Simulation summary

* bare TiN(100), ordered monolayer of the alkyne C12H5F17 (R-C≡CH → RCC* + ½ H2, R = 1H,1H,2H,2H-perfluorodecyl): BEEF-vdW on rev-vdW-DF2 geometries (remark: not checked against measurements; a small difference, which magnifies errors) reaction energy per added molecule (on going from 2.80 to 3.20 per nm², negative if favourable) -2.1 eV, reaction energy per added molecule (on going from 3.20 to 3.74 per nm², negative if favourable) -0.8 eV
* bare ZnO(10-10) in the wurtzite structure, ordered monolayer of the thiol C6H6S (R-SH → RS* + H*, R = phenyl, H* on a surface anion): optB88-vdW on rev-vdW-DF2 geometries (remark: not checked against measurements; a small difference, which magnifies errors) reaction energy per added molecule (on going from 2.39 to 2.98 per nm², negative if favourable) -2.3 eV, reaction energy per added molecule (on going from 2.98 to 3.98 per nm², negative if favourable) -1.9 eV
* bare Rh(111), ordered monolayer of the carboxylic acid C12H24O2 (R-COOH → RCOO* + ½ H2, R = undecyl): r2SCAN+rVV10 on rev-vdW-DF2 geometries (remark: not checked against measurements; a small difference, which magnifies errors) reaction energy per added molecule (on going from 4.02 to 4.60 per nm², negative if favourable) -1.8 eV, reaction energy per added molecule (on going from 4.60 to 5.36 per nm², negative if favourable) -1.5 eV
* uncoated MgO(100) substrate, ordered monolayer of the amine C10H6F17N (R-NH2 → RNH2*, R = 1H,1H,2H,2H-perfluorodecyl): r2SCAN+rVV10 on rev-vdW-DF2 geometries (remark: not checked against measurements; a small difference, which magnifies errors) reaction energy per added molecule (on going from 2.84 to 3.25 per nm², negative if favourable) -0.6 eV, reaction energy per added molecule (on going from 3.25 to 3.79 per nm², negative if favourable) -1.6 eV
* bare Cu(110), ordered monolayer of the thiol C6H6S (R-SH → RS* + ½ H2, R = phenyl): optB88-vdW on rev-vdW-DF2 geometries (remark: not checked against measurements; without the metal adatoms that real thiolates bind; a thicker slab binds a little more weakly; a small difference, which magnifies errors; at one density or more, a ring has leant over, and binds through its carbons) reaction energy per added molecule (on going from 3.19 to 3.72 per nm², negative if favourable) -1.6 eV
* uncoated RuO2(110) substrate, ordered monolayer of the thiol C12H26S (R-SH → RS* + H*, R = dodecyl, H* on a surface anion): rev-vdW-DF2 (remark: not checked against measurements; r2SCAN+rVV10's magnetism here may be an artefact; a small difference, which magnifies errors; at one density or more, a packing that reacted further is lower, so the layer may not last; at one density or more, without spin, though the layer may be magnetic) reaction energy per added molecule (on going from 3.40 to 5.10 per nm², negative if favourable) -2.2 eV
* clean Al(111) single-crystal surface, ordered monolayer of the thiol C12H23F3S (R-SH → RS* + ½ H2, R = 12,12,12-trifluorododecyl): r2SCAN+rVV10 on rev-vdW-DF2 geometries (remark: not checked against measurements; a thicker slab binds a little more weakly; a small difference, which magnifies errors) reaction energy per added molecule (on going from 3.63 to 4.15 per nm², negative if favourable) -1.4 eV, reaction energy per added molecule (on going from 4.15 to 4.84 per nm², negative if favourable) -1.8 eV
* uncoated GaN(10-10) substrate, ordered monolayer of the thiol C12H23F3S (R-SH → RS* + H*, R = 12,12,12-trifluorododecyl, H* on a surface anion): BEEF-vdW on rev-vdW-DF2 geometries (remark: not checked against measurements; a small difference, which magnifies errors) reaction energy per added molecule (on going from 2.43 to 3.04 per nm², negative if favourable) -3.2 eV, reaction energy per added molecule (on going from 3.04 to 4.06 per nm², negative if favourable) -3.0 eV
* bare (001) surface of the monoclinic polymorph of ZrO2, ordered monolayer of the alcohol C10H5F17O (R-OH → RO* + H*, R = 1H,1H,2H,2H-perfluorodecyl, H* on a surface anion): optB88-vdW on rev-vdW-DF2 geometries (remark: not checked against measurements; the surface may rebuild to a lower form; a small difference, which magnifies errors) reaction energy per added molecule (on going from 2.48 to 3.73 per nm², negative if favourable) -2.7 eV
* (0001) face of 4H-SiC fully covered with OH, one on each surface Si atom, ordered monolayer of the silanetriol C4H12O3Si (O-H* + R-Si(OH)3 → O-Si(OH)2R* + H2O, R = butyl): r2SCAN+rVV10 on rev-vdW-DF2 geometries (remark: not checked against measurements; on the hexagonally stacked one of this polytype's two terraces; the silanes aren't cross-linked; a small difference, which magnifies errors) reaction energy per added molecule (on going from 3.49 to 4.07 per nm², negative if favourable) -0.6 eV, reaction energy per added molecule (on going from 4.07 to 4.88 per nm², negative if favourable) 2.5 eV
* bare (001) surface of the monoclinic polymorph of WO3, ordered monolayer of the phosphonic acid C6H6F9O3P (R-PO(OH)2 → RPO3H* + H*, R = 1H,1H,2H,2H-perfluorohexyl, H* on a surface anion): optB88-vdW on rev-vdW-DF2 geometries (remark: not checked against measurements; a small difference, which magnifies errors; at one density or more, protons moved, so the layer isn't quite the equation's product) reaction energy per added molecule (on going from 1.84 to 3.69 per nm², negative if favourable) -2.7 eV
* clean W(110) single-crystal surface, ordered monolayer of the phosphonic acid C6H7O3P (R-PO(OH)2 → RPO3H* + ½ H2, R = phenyl): BEEF-vdW on rev-vdW-DF2 geometries (remark: not checked against measurements; a small difference, which magnifies errors; at one density or more, a ring has leant over, and binds through its carbons; at one density or more, a proton has passed between the heads, so the equation gives their average form) reaction energy per added molecule (on going from 3.54 to 4.04 per nm², negative if favourable) 0.3 eV, reaction energy per added molecule (on going from 4.04 to 4.72 per nm², negative if favourable) -4.6 eV
* clean Ru(0001) single-crystal surface, ordered monolayer of the sulfonic acid C6H6O3S (R-SO3H → RSO3* + ½ H2, R = phenyl): optB88-vdW on rev-vdW-DF2 geometries (remark: not checked against measurements; a small difference, which magnifies errors) reaction energy per added molecule (on going from 3.17 to 3.97 per nm², negative if favourable) -3.0 eV, reaction energy per added molecule (on going from 3.97 to 4.54 per nm², negative if favourable) -2.6 eV
* hydroxyl-terminated monoclinic HfO2(-111) (2.3 terminal + 2.3 bridging OH per nm²), ordered monolayer of the silanetriol C8H20O3Si (O-H* + R-Si(OH)3 → O-Si(OH)2R* + H2O, R = octyl): optB88-vdW on rev-vdW-DF2 geometries (remark: not checked against measurements; the silanes aren't cross-linked; a small difference, which magnifies errors; at one density or more, protons moved, so the layer isn't quite the equation's product; at one density or more, includes a rearrangement of the surface) reaction energy per added molecule (on going from 2.29 to 4.58 per nm², negative if favourable) -1.4 eV
* bare rutile TiO2(110), ordered monolayer of the phosphonic acid C11H25O4P (R-PO(OH)2 → RPO3H* + H*, R = 11-hydroxyundecyl, H* on a surface anion): BEEF-vdW on rev-vdW-DF2 geometries (remark: not checked against measurements; sensitive to the slab's thickness; a small difference, which magnifies errors; at one density or more, not every molecule is bonded to the surface; at one density or more, protons moved, so the layer isn't quite the equation's product) reaction energy per added molecule (on going from 3.49 to 5.23 per nm², negative if favourable) -1.3 eV
* bare Ti(0001), ordered monolayer of the carboxylic acid C7H6O2 (R-COOH → RCOO* + ½ H2, R = phenyl): rev-vdW-DF2 (remark: not checked against measurements; r2SCAN+rVV10's magnetism here may be an artefact; a small difference, which magnifies errors; at one density or more, a carboxylate has bent over, and binds through its carbon too; at one density or more, without spin, though the layer may be magnetic) reaction energy per added molecule (on going from 3.37 to 3.85 per nm², negative if favourable) -4.5 eV, reaction energy per added molecule (on going from 3.85 to 4.49 per nm², negative if favourable) -5.6 eV
* bare rutile GeO2(110), ordered monolayer of the sulfonic acid C6H6O3S (R-SO3H → RSO3* + H*, R = phenyl, H* on a surface anion): optB88-vdW on rev-vdW-DF2 geometries (remark: not checked against measurements; sensitive to the slab's thickness; a small difference, which magnifies errors) reaction energy per added molecule (on going from 2.80 to 3.74 per nm², negative if favourable) -1.7 eV
* uncoated NiAl(110) substrate, ordered monolayer of the alcohol C18H38O (R-OH → RO* + ½ H2, R = octadecyl): BEEF-vdW on rev-vdW-DF2 geometries (remark: not checked against measurements; a small difference, which magnifies errors) reaction energy per added molecule (on going from 3.46 to 4.33 per nm², negative if favourable) -1.7 eV
* bare Ir(111), ordered monolayer of the thiol C6H5F9S (R-SH → RS* + ½ H2, R = 1H,1H,2H,2H-perfluorohexyl): optB88-vdW on rev-vdW-DF2 geometries (remark: not checked against measurements; a thicker slab probably binds a little more strongly; a small difference, which magnifies errors) reaction energy per added molecule (on going from 2.24 to 2.62 per nm², negative if favourable) -2.8 eV, reaction energy per added molecule (on going from 2.62 to 3.14 per nm², negative if favourable) -2.1 eV
* clean Au(111) single-crystal surface, ordered monolayer of the alkyne C8H6 (R-C≡CH → RCC* + ½ H2, R = phenyl): rev-vdW-DF2 (remark: not checked against measurements; without the herringbone reconstruction; a small difference, which magnifies errors) reaction energy per added molecule (on going from 3.43 to 3.92 per nm², negative if favourable) -0.1 eV, reaction energy per added molecule (on going from 3.92 to 4.58 per nm², negative if favourable) -0.6 eV
* bare rutile SnO2(110), ordered monolayer of the carboxylic acid C19H38O2 (R-COOH → RCOO* + H*, R = octadecyl, H* on a surface anion): r2SCAN+rVV10 on rev-vdW-DF2 geometries (remark: not checked against measurements; sensitive to the slab's thickness; a small difference, which magnifies errors) reaction energy per added molecule (on going from 2.33 to 3.11 per nm², negative if favourable) -3.5 eV
* clean Co(0001) single-crystal surface, ordered monolayer of the alcohol C10H5F17O (R-OH → RO* + ½ H2, R = 1H,1H,2H,2H-perfluorodecyl): BEEF-vdW on rev-vdW-DF2 geometries (remark: not checked against measurements; a small difference, which magnifies errors) reaction energy per added molecule (on going from 2.72 to 3.17 per nm², negative if favourable) -1.1 eV, reaction energy per added molecule (on going from 3.17 to 3.81 per nm², negative if favourable) -1.5 eV
* bare ZrN(100), ordered monolayer of the carboxylic acid C7H6O2 (R-COOH → RCOO* + ½ H2, R = phenyl): BEEF-vdW on rev-vdW-DF2 geometries (remark: not checked against measurements; a small difference, which magnifies errors) reaction energy per added molecule (on going from 3.18 to 3.82 per nm², negative if favourable) -3.6 eV, reaction energy per added molecule (on going from 3.82 to 4.77 per nm², negative if favourable) -3.0 eV
* clean Pt(111) single-crystal surface, ordered monolayer of the phosphonic acid C6H2F5O3P (R-PO(OH)2 → RPO3H* + ½ H2, R = pentafluorophenyl): r2SCAN+rVV10 on rev-vdW-DF2 geometries (remark: not checked against measurements; a small difference, which magnifies errors; at one density or more, includes a rearrangement of the surface) reaction energy per added molecule (on going from 3.00 to 3.75 per nm², negative if favourable) -2.4 eV, reaction energy per added molecule (on going from 3.75 to 4.28 per nm², negative if favourable) -1.1 eV
* bare Ni(111), ordered monolayer of the amine C4H11N (R-NH2 → RNH2*, R = butyl): rev-vdW-DF2 (remark: not checked against measurements; a small difference, which magnifies errors) reaction energy per added molecule (on going from 3.85 to 4.81 per nm², negative if favourable) -1.0 eV, reaction energy per added molecule (on going from 4.81 to 5.50 per nm², negative if favourable) -0.3 eV
* uncoated RuAl(110) substrate, ordered monolayer of the phosphonic acid C7H9O3P (R-PO(OH)2 → RPO3H* + ½ H2, R = benzyl): r2SCAN+rVV10 on rev-vdW-DF2 geometries (remark: not checked against measurements; r2SCAN+rVV10's magnetism here may be an artefact; a small difference, which magnifies errors) reaction energy per added molecule (on going from 3.19 to 3.99 per nm², negative if favourable) -2.0 eV
* bare tetragonal SrTiO3(001), TiO2-ended, ordered monolayer of the alcohol C8H18O (R-OH → RO* + H*, R = octyl, H* on a surface anion): r2SCAN+rVV10 on rev-vdW-DF2 geometries (remark: not checked against measurements; a small difference, which magnifies errors) reaction energy per added molecule (on going from 3.30 to 4.95 per nm², negative if favourable) -1.8 eV
* bare Mo(110), ordered monolayer of the thiol C11H25NS (R-SH → RS* + ½ H2, R = 11-aminoundecyl): r2SCAN+rVV10 on rev-vdW-DF2 geometries (remark: not checked against measurements; a small difference, which magnifies errors) reaction energy per added molecule (on going from 3.58 to 4.09 per nm², negative if favourable) -3.6 eV, reaction energy per added molecule (on going from 4.09 to 4.77 per nm², negative if favourable) -3.3 eV
* bare WC(0001), ending in W, ordered monolayer of the thiol C6H6S (R-SH → RS* + ½ H2, R = phenyl): optB88-vdW on rev-vdW-DF2 geometries (remark: not checked against measurements; a small difference, which magnifies errors; at one density or more, a ring has leant over, and binds through its carbons) reaction energy per added molecule (on going from 3.42 to 3.90 per nm², negative if favourable) -4.0 eV, reaction energy per added molecule (on going from 3.90 to 4.55 per nm², negative if favourable) -1.8 eV
* clean Ta(110) single-crystal surface, ordered monolayer of the carboxylic acid C12H22O2 (R-COOH → RCOO* + ½ H2, R = undec-10-enyl): optB88-vdW on rev-vdW-DF2 geometries (remark: not checked against measurements; a small difference, which magnifies errors; at one density or more, a carboxylate has bent over, and binds through its carbon too) reaction energy per added molecule (on going from 3.72 to 4.35 per nm², negative if favourable) -3.3 eV, reaction energy per added molecule (on going from 4.35 to 5.21 per nm², negative if favourable) -3.4 eV
* bare Re(0001), ordered monolayer of the phosphonic acid C6H7O3P (R-PO(OH)2 → RPO3H* + ½ H2, R = phenyl): r2SCAN+rVV10 on rev-vdW-DF2 geometries (remark: not checked against measurements; a small difference, which magnifies errors) reaction energy per added molecule (on going from 3.81 to 4.36 per nm², negative if favourable) -3.4 eV, reaction energy per added molecule (on going from 4.36 to 5.08 per nm², negative if favourable) -3.7 eV
* clean Ag(111) single-crystal surface, ordered monolayer of the phosphonic acid C11H26NO3P (R-PO(OH)2 → RPO3H* + ½ H2, R = 11-aminoundecyl): rev-vdW-DF2 (remark: not checked against measurements; a small difference, which magnifies errors) reaction energy per added molecule (on going from 3.47 to 3.97 per nm², negative if favourable) -2.5 eV, reaction energy per added molecule (on going from 3.97 to 4.63 per nm², negative if favourable) -1.6 eV